crystal	symmetry	method	enthalpy of formation [eV/atom]
AgAlGeSe$_{4}$	I$\bar{4}$	r²SCAN+rVV10	-0.5